DFT results

r2SCAN run on CaCd4F10 (No. 139) finished: average QTAIM atomic volume of Ca = 11.2 Å^3, average QTAIM atomic volume of Cd = 13.7 Å^3, average QTAIM atomic volume of F = 13.1 Å^3
r2SCAN+U run on Y2MnSnO6 (No. 146) finished: average QTAIM atomic volume of Y = 12.8 Å^3, average QTAIM atomic volume of Mn = 10.4 Å^3, average QTAIM atomic volume of Sn = 10.2 Å^3, average QTAIM atomic volume of O = 14.2 Å^3
r2SCAN run on ScZr2Zn6 (No. 191) finished: average QTAIM atomic volume of Sc = 11.9 Å^3, average QTAIM atomic volume of Zr = 15.8 Å^3, average QTAIM atomic volume of Zn = 18.3 Å^3
r2SCAN+rVV10 run on Ac3ONSe2 (No. 12) finished: average QTAIM atomic volume of Ac = 25.0 Å^3, average QTAIM atomic volume of O = 16.3 Å^3, average QTAIM atomic volume of N = 18.3 Å^3, average QTAIM atomic volume of Se = 36.9 Å^3
r2SCAN+rVV10 run on Sb2OF8 (C2/m) finished: average QTAIM atomic volume of Sb = 8.2 Å^3, average QTAIM atomic volume of O = 15.5 Å^3, average QTAIM atomic volume of F = 14.9 Å^3
r2SCAN run on TiRu5Ga4 (No. 123) finished: average QTAIM atomic volume of Ti = 8.8 Å^3, average QTAIM atomic volume of Ru = 16.8 Å^3, average QTAIM atomic volume of Ga = 11.0 Å^3
r2SCAN run on ZrTi (Amm2) finished: average QTAIM atomic volume of Zr = 23.0 Å^3, average QTAIM atomic volume of Ti = 17.8 Å^3
r2SCAN+rVV10 run on La2NiP (No. 63) finished: average QTAIM atomic volume of La = 24.5 Å^3, average QTAIM atomic volume of Ni = 23.7 Å^3, average QTAIM atomic volume of P = 31.5 Å^3
r2SCAN+rVV10 run on Rb3Ta2AsS11 (No. 9) finished: average QTAIM atomic volume of Rb = 27.2 Å^3, average QTAIM atomic volume of Ta = 12.0 Å^3, average QTAIM atomic volume of As = 22.5 Å^3, average QTAIM atomic volume of S = 28.2 Å^3
r2SCAN run on Sc2NiSi (No. 38) finished: average QTAIM atomic volume of Sc = 11.7 Å^3, average QTAIM atomic volume of Ni = 22.2 Å^3, average QTAIM atomic volume of Si = 24.2 Å^3
r2SCAN run on gamma-NaAlO2 finished: average QTAIM atomic volume of Na = 8.7 Å^3, average QTAIM atomic volume of Al = 3.5 Å^3, average QTAIM atomic volume of O = 18.7 Å^3
r2SCAN run on Sr2RhIr3Ga4 (No. 115) finished: average QTAIM atomic volume of Sr = 17.3 Å^3, average QTAIM atomic volume of Rh = 20.4 Å^3, average QTAIM atomic volume of Ir = 25.8 Å^3, average QTAIM atomic volume of Ga = 14.4 Å^3
r2SCAN run on AgPdSbS3 (No. 19) finished: average QTAIM atomic volume of Ag = 21.1 Å^3, average QTAIM atomic volume of Pd = 19.5 Å^3, average QTAIM atomic volume of Sb = 24.7 Å^3, average QTAIM atomic volume of S = 23.5 Å^3
r2SCAN run on Hf3MnRu2 (No. 123) finished: average QTAIM atomic volume of Hf = 13.8 Å^3, average QTAIM atomic volume of Mn = 17.7 Å^3, average QTAIM atomic volume of Ru = 21.0 Å^3
r2SCAN run on YAg2GeSe4 (Cm) finished: average QTAIM atomic volume of Ag = 19.7 Å^3, average QTAIM atomic volume of Y = 14.9 Å^3, average QTAIM atomic volume of Ge = 17.6 Å^3, average QTAIM atomic volume of Se = 28.0 Å^3
r2SCAN+rVV10 run on C12H11BrN2O2 (No. 2) finished: average QTAIM atomic volume of C = 9.3 Å^3, average QTAIM atomic volume of H = 6.1 Å^3, average QTAIM atomic volume of O = 15.9 Å^3, average QTAIM atomic volume of N = 17.6 Å^3, average QTAIM atomic volume of Br = 33.7 Å^3
r2SCAN run on ScAlSi (No. 62) finished: average QTAIM atomic volume of Sc = 11.6 Å^3, average QTAIM atomic volume of Al = 10.4 Å^3, average QTAIM atomic volume of Si = 29.0 Å^3
r2SCAN run on La2PtGa (No. 11) finished: average QTAIM atomic volume of La = 24.3 Å^3, average QTAIM atomic volume of Pt = 31.1 Å^3, average QTAIM atomic volume of Ga = 27.6 Å^3
r2SCAN run on Au2ZrGe (P4/mmm) finished: average QTAIM atomic volume of Au = 20.3 Å^3, average QTAIM atomic volume of Zr = 13.9 Å^3, average QTAIM atomic volume of Ge = 19.0 Å^3
r2SCAN run on IrIn8Bi2 (No. 2) finished: average QTAIM atomic volume of Ir = 24.8 Å^3, average QTAIM atomic volume of In = 25.2 Å^3, average QTAIM atomic volume of Bi = 36.8 Å^3
r2SCAN run on Ba2RhIrZn6 (No. 166) finished: average QTAIM atomic volume of Ba = 27.8 Å^3, average QTAIM atomic volume of Rh = 24.3 Å^3, average QTAIM atomic volume of Ir = 26.6 Å^3, average QTAIM atomic volume of Zn = 19.3 Å^3
r2SCAN run on TeO2 (No. 46) finished: average QTAIM atomic volume of Te = 18.8 Å^3, average QTAIM atomic volume of O = 15.9 Å^3
r2SCAN run on SrLaPd2 (No. 38) finished: average QTAIM atomic volume of Sr = 19.8 Å^3, average QTAIM atomic volume of La = 24.9 Å^3, average QTAIM atomic volume of Pd = 30.5 Å^3
r2SCAN run on MnNi9Al2 (No. 123) finished: average QTAIM atomic volume of Mn = 10.0 Å^3, average QTAIM atomic volume of Ni = 12.5 Å^3, average QTAIM atomic volume of Al = 5.0 Å^3
r2SCAN run on ScPd (No. 62) finished: average QTAIM atomic volume of Sc = 11.4 Å^3, average QTAIM atomic volume of Pd = 25.6 Å^3
r2SCAN run on La6AuZn2 (No. 69) finished: average QTAIM atomic volume of La = 30.8 Å^3, average QTAIM atomic volume of Au = 34.2 Å^3, average QTAIM atomic volume of Zn = 29.1 Å^3
r2SCAN run on La4Pt3Cu (No. 25) finished: average QTAIM atomic volume of La = 22.8 Å^3, average QTAIM atomic volume of Pt = 29.4 Å^3, average QTAIM atomic volume of Cu = 23.2 Å^3
r2SCAN+rVV10 run on BaCaAsH (P63mc) finished: average QTAIM atomic volume of Ba = 30.3 Å^3, average QTAIM atomic volume of Ca = 15.9 Å^3, average QTAIM atomic volume of As = 49.3 Å^3, average QTAIM atomic volume of H = 16.1 Å^3
r2SCAN+rVV10 run on Ca4Sb2Te (No. 122) finished: average QTAIM atomic volume of Ca = 15.3 Å^3, average QTAIM atomic volume of Sb = 50.4 Å^3, average QTAIM atomic volume of Te = 48.0 Å^3
r2SCAN+U+rVV10 run on Rb6Mn2CrCl12 (No. 139) finished: average QTAIM atomic volume of Rb = 28.1 Å^3, average QTAIM atomic volume of Mn = 10.9 Å^3, average QTAIM atomic volume of Cr = 11.0 Å^3, average QTAIM atomic volume of Cl = 32.0 Å^3
r2SCAN run on FeAsP (No. 31) finished: average QTAIM atomic volume of Fe = 10.1 Å^3, average QTAIM atomic volume of As = 16.3 Å^3, average QTAIM atomic volume of P = 15.0 Å^3
r2SCAN run on YSc2In (No. 119) finished: average QTAIM atomic volume of Y = 20.6 Å^3, average QTAIM atomic volume of Sc = 20.0 Å^3, average QTAIM atomic volume of In = 40.1 Å^3